First-principles data

When the recoil ejection of SiHCl2 from the surface of H-terminated Si(110) (one H per surface Si) after addition of 1.6 HCl per nm² (individual trajectory after a 4.212 eV surface-normal kick toward the vacuum on SiHCl2 as a whole, linked to the slab by 1 Si–Si bond, its Si located 1.09 Å below the uppermost atom, 1.25 nm² cell at 0 K) is calculated with r2SCAN molecular dynamics, the out-of-plane translational kinetic energy of the SiHCl2 group at time 18.39 fs is 3.62 eV, the out-of-plane translational kinetic energy of the SiHCl2 group at time 40.39 fs is 2.56 eV, the out-of-plane translational kinetic energy of the SiHCl2 group at time 64.59 fs is 1.61 eV, the out-of-plane translational kinetic energy of the SiHCl2 group at time 97.59 fs is 0.73 eV and the out-of-plane translational kinetic energy of the SiHCl2 group at time 156.99 fs is 0.21 eV.